6-atom Ni cluster on bare W-terminated WC(0001), lowest heaped or upright form by r2SCAN+rVV10 => minimum Ni–Ni distance within the cluster 2.27 Å, shortest distance to a surface W atom 2.38 Å, Σq_Bader over the cluster atoms -1.70 e, total Hirshfeld spin moment of the cluster 2.3 μB, E_adh (vs. isolated cluster at its as-adsorbed geometry, positive if bound) 15.43 eV